Relaxed structures from a DFT study of Au on Al's site at the Al core of the 30° Shockley partial in AlSb (F-43m)

They can include metastable forms and reference structures, such as a clean host or a free molecule. Learned potentials proposed many of the starting structures, and made any amorphous part.

The defect in the dipole's cell (Al287AuSb288, charge +2, net moment 0.2 μB), relaxed in r2SCAN:
576
Lattice="23.3494 -21.4254 1.0394 22.1577 21.4254 -0.9375 0 0 17.4789" pbc="T T T"
Sb 13.61 10.249 -0.394
Al 16.148 11.14 -0.273
Al 31.291 11.136 -0.327
Sb 16.174 13.829 -0.258
Sb 18.728 6.685 -0.207
Sb 26.302 6.671 -0.165
Al 21.257 7.564 -0.169
Al 28.813 7.564 -0.216
Sb 21.227 10.239 -0.194
Sb 28.784 10.233 -0.237
Al 23.752 11.123 -0.186
Sb 23.754 13.8 -0.158
Al 18.716 14.706 -0.179
Al 26.272 14.689 -0.187
Sb 23.862 3.106 -0.073
Al 18.8 4.012 -0.129
Al 26.372 4 -0.09
Sb 18.782 17.387 -0.099
Sb 26.3 17.365 -0.11
Al 21.322 18.288 -0.066
Sb 14.122 -0.489 0.138
Sb 21.488 -0.453 0.073
Al 23.999 0.434 0.065
Al 16.578 0.457 0.056
Al 21.647 -3.125 0.193
Al 14.144 -3.171 0.299
Al 29.261 -3.124 0.284
Sb 31.908 -7.563 0.435
Al 11.686 -6.871 0.496
Al 34.438 -6.627 0.54
Sb 11.714 -4.241 0.503
Sb 34.459 -3.92 0.452
Sb 9.136 -7.634 0.637
Al 6.646 -3.153 0.763
Al 37.015 -3.063 0.886
Sb 6.7 -0.459 0.924
Al 4.253 0.488 1.03
Sb 44.855 -0.452 1.121
Al 42.342 0.455 1.165
Sb 37.153 -0.395 1.3
Sb 4.612 3.144 1.308
Al 7.181 4.013 1.388
Sb 7.238 6.692 1.494
Al 37.562 4.083 1.603
Sb 37.618 6.741 1.65
Al 9.79 7.547 1.705
Sb 12.441 3.073 1.827
Sb 35.06 3.254 1.825
Al 32.578 7.615 1.822
Sb 32.567 10.275 1.833
Al 12.341 11.168 1.767
Sb 14.909 6.683 1.873
Sb 17.425 10.253 1.925
Sb 10.439 -0.673 1.992
Al 14.968 4.005 1.958
Sb 22.523 6.672 2.026
Sb 30.084 6.688 1.961
Al 17.443 7.573 1.96
Al 25.043 7.558 2.022
Sb 25.01 10.231 1.997
Al 19.958 11.134 1.984
Al 27.527 11.117 1.957
Sb 19.973 13.814 2.01
Sb 27.52 13.787 1.981
Al 22.502 14.702 2.032
Sb 20.075 3.114 2.081
Sb 27.637 3.109 2.103
Al 22.597 3.999 2.102
Al 30.135 4.017 2.052
Sb 22.557 17.381 2.114
Al 25.082 18.286 2.097
Sb 32.715 -0.457 2.191
Al 27.787 0.439 2.245
Al 22.914 -17.39 2.334
Sb 25.285 -0.461 2.256
Sb 17.737 -0.45 2.302
Al 12.823 0.446 2.254
Al 20.246 0.446 2.263
Sb 20.387 -18.297 2.366
Sb 22.988 -14.715 2.431
Al 25.518 -13.824 2.446
Sb 22.927 -4.015 2.386
Al 17.881 -3.124 2.409
Al 25.449 -3.131 2.401
Al 17.972 -13.804 2.496
Sb 17.977 -11.135 2.529
Sb 25.544 -11.147 2.483
Al 28.077 -10.263 2.535
Al 20.494 -10.248 2.482
Sb 20.47 -7.575 2.467
Sb 28.069 -7.585 2.51
Al 15.422 -6.709 2.548
Al 22.991 -6.689 2.455
Sb 15.379 -4.034 2.499
Sb 30.558 -4.018 2.505
Al 30.6 -6.695 2.596
Al 10.402 -3.287 2.615
Al 33.079 -3.084 2.565
Al 35.039 0.711 2.622
Sb 33.164 -11.181 2.696
Al 12.936 -10.294 2.671
Sb 12.923 -7.631 2.705
Sb 35.713 -7.559 2.751
Al 7.875 -6.762 2.838
Sb 7.888 -4.097 2.897
Al 38.26 -6.7 2.962
Sb 38.323 -4.018 3.04
Al 8.166 0.458 2.993
Al 40.883 -3.141 3.137
Sb 3.066 -0.456 3.212
Al 0.569 0.463 3.259
Sb 41.141 -0.47 3.352
Al 38.647 0.412 3.43
Sb 8.503 3.083 3.556
Sb 38.801 3.105 3.727
Al 11.079 3.911 3.944
Sb 11.074 6.615 3.919
Al 36.366 7.614 3.856
Al 33.864 4.178 4.028
Sb 33.831 6.814 4.009
Al 13.607 7.552 4.034
Sb 13.609 10.249 3.976
Al 31.31 11.129 4.045
Sb 28.795 10.242 4.133
Al 16.148 11.135 4.101
Sb 16.172 13.821 4.12
Sb 16.254 3.113 4.184
Sb 31.424 3.107 4.21
Al 18.787 4.003 4.243
Sb 18.719 6.679 4.161
Sb 26.316 6.674 4.206
Al 21.249 7.563 4.199
Al 28.828 7.572 4.153
Sb 21.226 10.241 4.171
Al 23.75 11.129 4.181
Sb 23.763 13.808 4.206
Al 18.711 14.7 4.199
Al 26.285 14.7 4.179
Sb 23.874 3.11 4.299
Al 26.384 4 4.284
Sb 18.774 17.379 4.286
Sb 26.34 17.38 4.252
Al 21.31 18.283 4.312
Sb 21.544 -0.451 4.441
Al 24.05 0.44 4.441
Al 31.522 0.415 4.409
Sb 24.16 -18.288 4.514
Al 26.7 -17.383 4.536
Sb 29.025 -0.461 4.462
Al 16.409 0.449 4.452
Al 19.144 -17.392 4.571
Sb 26.78 -14.708 4.634
Al 21.734 -13.818 4.625
Sb 24.259 -7.578 4.649
Sb 19.154 -4.017 4.591
Sb 26.731 -4.022 4.607
Al 21.665 -3.123 4.565
Sb 13.88 -0.472 4.564
Sb 19.215 -14.716 4.663
Al 29.32 -13.824 4.708
Sb 21.752 -11.142 4.664
Sb 29.358 -11.141 4.732
Al 16.722 -10.253 4.726
Al 24.277 -10.254 4.664
Sb 16.7 -7.584 4.718
Al 19.212 -6.689 4.655
Al 26.788 -6.697 4.682
Al 14.1 -3.142 4.673
Al 29.255 -3.126 4.657
Sb 14.216 -11.159 4.824
Sb 31.915 -7.56 4.801
Sb 34.481 -3.909 4.801
Al 31.899 -10.255 4.856
Al 11.627 -6.7 4.873
Al 34.448 -6.618 4.901
Sb 11.592 -4.003 4.887
Sb 9.132 -7.626 5.009
Al 6.71 -3.157 5.125
Al 37.067 -3.107 5.23
Sb 6.974 -0.473 5.229
Al 35.12 0.709 5.245
Al 4.445 0.458 5.351
Sb 44.826 -0.459 5.529
Sb 37.45 -0.477 5.649
Al 42.332 0.457 5.588
Sb 4.639 3.129 5.663
Al 7.197 4.004 5.736
Al 37.61 4.09 5.933
Sb 7.248 6.686 5.851
Sb 37.634 6.747 6.017
Sb 35.128 3.223 6.147
Al 9.795 7.548 6.067
Al 12.341 11.173 6.136
Sb 12.399 3.047 6.219
Sb 14.895 6.664 6.247
Al 32.589 7.612 6.231
Sb 32.571 10.272 6.223
Al 14.943 3.98 6.336
Sb 30.092 6.683 6.33
Al 17.434 7.557 6.33
Sb 17.424 10.237 6.294
Al 27.524 11.116 6.324
Sb 20.077 3.117 6.446
Al 30.158 4.009 6.378
Sb 22.522 6.676 6.391
Al 25.041 7.561 6.383
Sb 25.006 10.233 6.363
Al 19.957 11.123 6.353
Sb 19.98 13.802 6.376
Sb 27.512 13.785 6.355
Al 22.508 14.697 6.398
Sb 32.992 -0.386 6.544
Sb 27.656 3.107 6.474
Al 22.596 4.003 6.466
Sb 22.571 17.375 6.474
Al 25.094 18.288 6.453
Sb 17.761 -0.455 6.602
Al 20.26 0.449 6.594
Sb 20.388 -18.291 6.741
Al 22.912 -17.382 6.709
Sb 25.308 -0.455 6.654
Al 27.82 0.437 6.653
Sb 22.99 -14.707 6.802
Al 25.518 -13.811 6.818
Sb 20.474 -7.57 6.844
Al 22.994 -6.685 6.829
Sb 15.381 -4.038 6.84
Sb 22.933 -4.011 6.764
Al 17.881 -3.126 6.763
Al 25.455 -3.127 6.776
Al 12.667 0.428 6.805
Al 17.984 -13.796 6.862
Sb 17.983 -11.128 6.903
Sb 25.55 -11.134 6.852
Al 20.5 -10.242 6.855
Al 28.084 -10.25 6.906
Sb 28.085 -7.569 6.879
Al 15.428 -6.711 6.903
Sb 30.596 -3.99 6.865
Al 33.126 -3.044 6.914
Al 12.936 -10.292 7.008
Sb 12.926 -7.632 7.002
Al 30.62 -6.674 6.96
Sb 33.166 -11.18 7.063
Sb 35.71 -7.553 7.122
Al 7.868 -6.769 7.215
Al 10.375 -3.282 7.189
Al 38.26 -6.707 7.342
Sb 7.864 -4.108 7.303
Sb 38.318 -4.024 7.429
Al 40.874 -3.135 7.519
Sb 3.138 -0.453 7.508
Al 8.001 0.485 7.548
Al 0.646 0.466 7.579
Sb 10.369 -0.664 7.804
Sb 41.085 -0.456 7.774
Al 38.595 0.499 7.866
Sb 8.462 3.114 7.947
Sb 38.799 3.164 8.112
Al 36.37 7.62 8.22
Al 11.054 3.926 8.325
Sb 11.063 6.625 8.292
Sb 13.608 10.25 8.344
Al 33.897 4.02 8.38
Sb 33.874 6.699 8.378
Al 13.601 7.554 8.403
Al 31.292 11.136 8.41
Sb 18.725 6.687 8.531
Al 28.816 7.562 8.512
Sb 21.225 10.241 8.544
Sb 28.785 10.232 8.499
Al 16.152 11.122 8.47
Sb 16.185 13.804 8.484
Sb 16.273 3.114 8.55
Sb 31.411 3.137 8.581
Al 18.796 4.014 8.609
Al 26.375 4.001 8.639
Sb 26.304 6.673 8.571
Al 21.253 7.567 8.568
Al 23.749 11.126 8.551
Sb 23.752 13.803 8.581
Al 18.724 14.691 8.563
Al 26.27 14.692 8.551
Sb 18.8 17.37 8.641
Sb 26.298 17.367 8.629
Al 31.717 0.491 8.739
Sb 23.865 3.108 8.663
Al 21.338 18.282 8.676
Sb 21.496 -0.449 8.813
Sb 29.187 -0.442 8.825
Al 24.009 0.437 8.806
Al 16.572 0.457 8.794
Sb 24.181 -18.284 8.874
Al 19.161 -17.381 8.949
Al 26.718 -17.383 8.892
Al 21.65 -3.121 8.933
Sb 14.117 -0.489 8.877
Sb 19.223 -14.706 9.035
Sb 26.788 -14.707 8.995
Al 21.742 -13.811 8.997
Sb 21.762 -11.136 9.034
Al 24.286 -10.245 9.036
Sb 24.274 -7.569 9.018
Al 19.199 -6.685 9.026
Al 26.803 -6.683 9.049
Sb 19.136 -4.011 8.962
Sb 26.757 -4.005 8.974
Al 14.142 -3.171 9.038
Al 29.29 -3.116 9.02
Al 29.33 -13.832 9.071
Sb 29.362 -11.146 9.1
Al 16.712 -10.251 9.096
Sb 16.684 -7.58 9.091
Sb 14.195 -11.138 9.194
Al 31.9 -10.256 9.224
Sb 31.914 -7.558 9.172
Al 11.685 -6.87 9.235
Sb 11.712 -4.24 9.243
Sb 34.465 -3.904 9.18
Al 34.444 -6.615 9.275
Sb 9.136 -7.634 9.377
Al 6.645 -3.151 9.502
Al 37.041 -3.108 9.61
Sb 6.698 -0.458 9.663
Al 4.251 0.489 9.769
Sb 44.937 -0.464 9.868
Al 42.452 0.455 9.908
Sb 37.292 -0.439 10.011
Sb 4.61 3.145 10.046
Al 7.179 4.013 10.127
Sb 7.238 6.693 10.233
Al 37.618 4.104 10.343
Sb 37.636 6.757 10.388
Al 9.789 7.547 10.444
Al 32.582 7.613 10.546
Al 12.341 11.168 10.506
Sb 12.439 3.073 10.566
Sb 35.127 3.24 10.615
Sb 14.908 6.683 10.611
Sb 32.568 10.274 10.572
Sb 10.436 -0.671 10.73
Al 14.966 4.005 10.697
Sb 30.085 6.69 10.689
Al 17.443 7.569 10.703
Sb 17.426 10.248 10.672
Sb 25.008 10.234 10.733
Al 19.959 11.129 10.727
Al 27.525 11.118 10.691
Sb 27.518 13.789 10.719
Sb 20.072 3.116 10.817
Sb 27.639 3.109 10.828
Al 22.592 4.002 10.834
Al 30.132 4.02 10.757
Sb 22.52 6.675 10.762
Al 25.039 7.561 10.754
Sb 19.977 13.808 10.755
Al 22.505 14.699 10.775
Al 25.085 18.284 10.841
Sb 22.561 17.377 10.861
Sb 25.319 -0.454 10.984
Sb 17.731 -0.45 11.038
Al 12.82 0.447 10.993
Al 20.238 0.448 10.995
Al 27.833 0.441 10.962
Sb 20.416 -18.293 11.107
Al 22.934 -17.382 11.076
Sb 22.936 -4.009 11.124
Al 17.879 -3.123 11.147
Al 25.459 -3.125 11.136
Sb 32.89 -0.409 11.063
Sb 23 -14.708 11.172
Al 17.99 -13.794 11.234
Al 25.528 -13.816 11.186
Sb 25.553 -11.138 11.222
Al 20.502 -10.241 11.22
Sb 20.477 -7.569 11.206
Sb 28.082 -7.571 11.25
Al 22.998 -6.683 11.193
Sb 15.378 -4.033 11.238
Sb 30.589 -3.994 11.244
Sb 17.985 -11.127 11.268
Al 28.086 -10.252 11.273
Al 15.422 -6.708 11.287
Al 30.617 -6.679 11.333
Al 33.125 -3.081 11.327
Sb 33.164 -11.18 11.436
Al 12.935 -10.292 11.409
Sb 12.922 -7.629 11.446
Al 10.4 -3.285 11.354
Al 35.296 0.699 11.405
Sb 35.711 -7.556 11.491
Al 7.873 -6.758 11.575
Sb 7.886 -4.094 11.636
Al 38.267 -6.728 11.699
Al 8.162 0.458 11.734
Sb 38.34 -4.048 11.769
Al 40.902 -3.162 11.874
Sb 3.084 -0.459 11.964
Al 0.593 0.462 12.02
Sb 41.25 -0.498 12.078
Al 38.797 0.423 12.076
Sb 8.502 3.084 12.296
Sb 38.839 3.102 12.465
Al 36.367 7.607 12.591
Al 11.079 3.91 12.684
Al 33.809 4.18 12.74
Sb 11.073 6.615 12.659
Sb 33.826 6.821 12.745
Sb 13.609 10.248 12.715
Al 13.607 7.551 12.773
Al 16.148 11.133 12.846
Al 31.305 11.136 12.775
Sb 16.254 3.113 12.923
Sb 31.371 3.137 12.944
Sb 18.72 6.678 12.903
Sb 26.311 6.676 12.938
Al 21.25 7.562 12.94
Al 28.821 7.575 12.879
Sb 21.227 10.239 12.914
Sb 28.791 10.244 12.867
Al 23.752 11.127 12.921
Sb 16.171 13.821 12.868
Sb 23.765 13.806 12.95
Al 18.713 14.694 12.942
Al 26.286 14.698 12.92
Sb 23.867 3.11 13.029
Al 18.788 4.002 12.983
Al 26.375 4.003 13.007
Sb 18.774 17.373 13.035
Sb 26.342 17.378 12.996
Al 21.311 18.279 13.057
Sb 21.537 -0.453 13.167
Sb 29.039 -0.453 13.197
Al 16.408 0.449 13.19
Al 24.04 0.44 13.153
Al 31.53 0.467 13.192
Sb 24.169 -18.287 13.26
Al 19.178 -17.387 13.313
Al 26.707 -17.382 13.279
Sb 19.151 -4.019 13.328
Sb 26.74 -4.015 13.344
Al 21.662 -3.125 13.299
Sb 13.879 -0.471 13.303
Sb 19.224 -14.712 13.404
Sb 26.782 -14.707 13.375
Al 21.743 -13.815 13.366
Al 29.322 -13.824 13.448
Sb 21.756 -11.139 13.403
Al 24.282 -10.25 13.404
Sb 24.264 -7.574 13.388
Al 19.211 -6.692 13.393
Al 26.794 -6.691 13.42
Al 14.1 -3.142 13.412
Al 29.268 -3.118 13.394
Sb 29.358 -11.14 13.472
Al 16.721 -10.258 13.464
Sb 16.698 -7.588 13.457
Sb 31.91 -7.561 13.543
Sb 14.213 -11.163 13.564
Al 31.898 -10.257 13.597
Al 11.626 -6.699 13.612
Sb 11.591 -4.002 13.626
Sb 34.464 -3.928 13.567
Sb 9.13 -7.621 13.745
Al 34.443 -6.636 13.651
Al 6.711 -3.157 13.867
Al 37.038 -3.142 13.921
Sb 6.978 -0.474 13.974
Au 35.028 0.642 13.999
Al 4.45 0.457 14.103
Sb 37.409 -0.462 14.16
Sb 44.826 -0.463 14.283
Al 42.332 0.456 14.348
Sb 4.641 3.129 14.408
Al 7.199 4.004 14.478
Sb 7.249 6.686 14.591
Al 37.572 4.028 14.662
Sb 37.606 6.707 14.753
Al 9.796 7.547 14.807
Sb 35.034 3.239 14.87
Al 12.343 11.167 14.877
Sb 12.4 3.047 14.959
Sb 14.897 6.664 14.986
Al 32.568 7.626 14.958
Sb 17.424 10.239 15.039
Sb 32.563 10.284 14.955
Al 14.945 3.98 15.076
Al 30.115 4.03 15.124
Sb 22.524 6.673 15.131
Sb 30.072 6.699 15.066
Al 17.435 7.558 15.073
Al 25.043 7.558 15.123
Sb 25.008 10.23 15.103
Al 19.959 11.123 15.096
Al 27.525 11.113 15.064
Sb 19.98 13.802 15.122
Sb 27.514 13.782 15.095
Al 22.508 14.696 15.141
Sb 20.079 3.115 15.184
Sb 27.623 3.111 15.204
Al 22.598 4 15.204
Sb 22.569 17.375 15.22
Al 25.094 18.287 15.195
Sb 17.761 -0.456 15.339
Al 20.261 0.446 15.328
Sb 25.263 -0.463 15.371
Sb 32.89 -0.354 15.365
Al 27.76 0.439 15.356
Sb 20.396 -18.294 15.491
Al 22.92 -17.383 15.455
Sb 22.992 -14.708 15.545
Sb 22.924 -4.019 15.5
Al 17.881 -3.128 15.501
Al 25.445 -3.133 15.509
Al 12.67 0.428 15.546
Al 17.967 -13.822 15.601
Al 25.52 -13.81 15.559
Sb 17.97 -11.148 15.642
Sb 25.551 -11.132 15.593
Al 20.491 -10.256 15.593
Al 28.087 -10.248 15.647
Sb 20.465 -7.581 15.582
Sb 28.085 -7.563 15.62
Al 15.427 -6.714 15.642
Al 22.988 -6.694 15.567
Sb 15.38 -4.04 15.579
Sb 30.595 -3.972 15.612
Al 12.933 -10.296 15.747
Sb 12.924 -7.635 15.741
Al 30.623 -6.668 15.705
Al 33.137 -3.034 15.69
Sb 33.166 -11.181 15.803
Sb 35.709 -7.559 15.867
Al 10.376 -3.282 15.929
Al 7.868 -6.769 15.954
Sb 7.866 -4.109 16.043
Al 38.247 -6.681 16.074
Sb 38.289 -3.98 16.165
Al 40.854 -3.128 16.251
Sb 3.127 -0.454 16.256
Al 0.631 0.462 16.336
Al 8.007 0.485 16.29
Sb 10.374 -0.665 16.546
Sb 40.957 -0.44 16.473
Al 38.418 0.501 16.575
Sb 8.465 3.114 16.688
Sb 38.762 3.15 16.853
Sb 11.065 6.626 17.032
Al 36.357 7.603 16.961
Al 11.057 3.926 17.065
Al 33.823 4.046 17.12
Sb 33.843 6.724 17.103
Al 13.604 7.554 17.143
Sb 16.277 3.113 17.291
Sb 31.347 3.144 17.319
Sb 29.035 -0.459 17.543
Al 31.519 0.48 17.474
Sb 24.18 -18.288 17.622
Al 26.717 -17.385 17.635
Al 19.135 -17.394 17.684
Sb 26.786 -14.71 17.736
Al 21.729 -13.822 17.736
Sb 19.133 -4.016 17.7
Sb 26.734 -4.019 17.712
Sb 19.206 -14.719 17.775
Al 29.329 -13.835 17.811
Sb 21.752 -11.146 17.773
Sb 29.359 -11.149 17.84
Al 16.706 -10.261 17.835
Al 24.277 -10.255 17.775
Sb 16.68 -7.587 17.829
Sb 24.262 -7.579 17.757
Al 19.196 -6.692 17.765
Al 26.791 -6.695 17.79
Sb 14.189 -11.15 17.93
Al 31.898 -10.261 17.964
